We ran r²SCAN on monoclinic NaBeSnF₇ (space group P2₁/c, No. 14) and found that its ε_inf is 1.73.